Calculated properties

Formula, Space group, Theory, Remark, Result
cubic SnF₃(111) deposited on cubic K₂PtCl₆(111), -, r2SCAN+rVV10 with HSE06 band edges, -, valence band offset Ev(SnF₃) − Ev(K₂PtCl₆) 0.498 eV; conduction band offset Ec(SnF₃) − Ec(K₂PtCl₆) 1.54 eV
"cubic Rb₂TeCl₆(110)/cubic Ge(110) junction, coincidence cell 2", -, r2SCAN+rVV10, -, work of separation 0.777 J m⁻²; minimum atom–atom distance between film and substrate 2.23 Å; interface dipole barrier 0.113 eV
Im-3m Mo(110) on P63/mmc Ti2GaC(0001), -, r2SCAN+rVV10, -, work of separation 5.01 J m⁻²; minimum atom–atom distance between film and substrate 2.59 Å; work function difference (Mo minus Ti₂GaC) -0.0447 eV
cubic SrTl(100)/orthorhombic Ca₂Ge(001) junction, -, r2SCAN+rVV10, -, minimum atom–atom distance between film and substrate 2.77 Å; interface dipole barrier 1.29 eV
cubic KZnF₃(110) deposited on tetragonal SnO₂(100), -, r2SCAN+rVV10 with HSE06 band edges, -, valence band offset Ev(KZnF₃) − Ev(SnO₂) -0.718 eV; conduction band offset Ec(KZnF₃) − Ec(SnO₂) 2.81 eV
hexagonal Yb₃Si₅(101̄0)/hexagonal CdSe(101̄0) junction, -, r2SCAN+rVV10, this method failed a lab check: work of separation, work of separation 1.31 J m⁻²
bilayer with PtTeSe on top of Sb₂Te₃, -, r2SCAN+rVV10 with HSE06 band edges, this method failed a lab check: barrier for holes, valence band offset Ev(Sb₂Te₃) − Ev(PtTeSe) 0.319 eV
F-43m CdSe(111)A on P63/mmc MoSe2(0001), -, r2SCAN+rVV10, -, work of separation 0.333 J m⁻²; minimum atom–atom distance between film and substrate 3.27 Å; interface dipole barrier 0.222 eV
bilayer with Bi₂Te₂S on top of SnSe₂, -, HSE06 with r2SCAN's spin-orbit shift, -, computed Eg(SnSe₂) 1.45 eV
α-Pt₂Si(112)/tetragonal InGaSb₂(100) [zincblende (110)] junction, -, r2SCAN+rVV10, this method failed a lab check: work of separation, work of separation 1.61 J m⁻²
EuOsSi₂ (europium osmium silicide), P2₁/m, r2SCAN, -, B0 123 GPa
cubic CeO₂(110)/α-SrTa₂O₆(100) junction, -, r2SCAN+rVV10, -, work of separation 1.32 J m⁻²; minimum atom–atom distance between film and substrate 2.39 Å; interface dipole barrier -0.109 eV